Computed values

r²SCAN+rVV10 run on bare Ru(0001), reaction Ru(dmbd)(CO)3 → C9H9O3Ru* + H* (by C-H scission; Ru(dmbd)(CO)3 = tricarbonyl(2,3-dimethylbutadiene)ruthenium) at a full inhibitor layer of 3-hexyne (bound by hexyne → C6H9* + ½ H2; 3.2 per nm²), less one molecule per cell,, 1.57 nm² cell finished: Bader charge of the reacting Ru atom at the transition state = 0.11 e, Bader charge of the reacting C atom at the transition state = -0.17 e, Bader charge of the reacting H atom at the transition state = -0.07 e